Computed values

Formula; Symmetry; Functional; Remark; Enthalpy of mixing ΔH_mix from the Fd3̄m end members Y₂CaSe₄ and Y₂CdSe₄ [meV/atom]
CaCdSe₈Y₄; F4̄3m; WC; doubtful: it includes the strain energy of another functional's geometry; 2.269